First-principles data

Q: What does PBEsol give for CdZn3S4 in Amm2 (remark: without LO-TO splitting)?
A: The top zone-centre optical mode is 331 cm⁻¹.

Task: estimate the r2SCAN result for MgZn2As2 in P-3m1 (remark: without LO-TO splitting).
Answer: top zone-centre optical mode 240 cm⁻¹

Q: What does rVV10 give for CdSn3O4 in Pmm2 (on the lattice of MgSn3O4) (remark: without LO-TO splitting)?
A: The top zone-centre optical mode is 478 cm⁻¹.

Task: estimate the MACE-MPA-0 (machine-learned potential) result for K2CdO2 in I4/mmm (remark: without LO-TO splitting).
Answer: top zone-centre optical mode 610 cm⁻¹